First-principles data

Compound	Space group	Theory	Remark	Result
ordered Mg0.25Hg0.75Se	#215	r2SCAN+rVV10	-	average phonon wavenumber 123 1/cm; equivalent Debye temperature for the first phonon frequency moment 237 K; widest gap in the phonon density of states 93 1/cm; E_ZPE 23.0 meV atom⁻¹; isochoric specific heat capacity (298 K) 0.203 J g⁻¹ K⁻¹
CuAl2Cr3S8	#160	DFT (r2SCAN)	-	computed band gap 1.3 eV
VO(PO4)	#85	hybrid DFT (HSE06)	-	optical dielectric constant 3.99; optical index n 2.00; refractive index anisotropy (Δn) 0.183; reflectivity below the band gap 0.111; optical polarizability 9.11 Å³ per formula unit
ordered ZnTe0.5S0.5	#115	DFT (r2SCAN)	signs depend on the cell's orientation	piezoelectric polarisation per unit strain, e15 -0.03 C m⁻²; piezoelectric polarisation per unit strain, e31 -0.05 C m⁻²